Calculations on Ti4Ag2LiCu (P4mm) (1 + 1 superlattice) with MACE-MPA-0 (machine-learned potential) yield a second-order elastic constant C$_{44}$ of 38.60 GPa.
With Stillinger-Weber (force field), we obtain for ordered Hg$_{0.5}$Zn$_{0.5}$Se$_{0.5}$S$_{0.5}$ (R3m) (1/1 superlattice) a second-order elastic constant C$_{44}$ of 25.22 GPa, a Γ-point frequency of the computational cell's topmost phonon branch of 425.2 cm-1, a Poisson's ratio (Voigt–Reuss–Hill average) of 0.334, an aggregate compressional wave velocity V$_P$ of 3.943 km/s, a S-wave velocity of the polycrystalline material of 1.967 km/s and a Debye temperature (elastic) of 228.5 K.